First-principles data

formula	system	theory	remark	result
HfSeTe	two-dimensional structure, +6% equibiaxial in-plane strain	WC	doubtful	VBM depth below vacuum 5.07 eV
BiSb$_{3}$Se$_{6}$	two-dimensional structure	GLLB-SC	-	calculated smallest direct gap 1.451 eV